When La₃In₇ [Cmmm] is calculated with r²SCAN, the shear modulus G is 26 GPa and the Young's modulus is 65 GPa.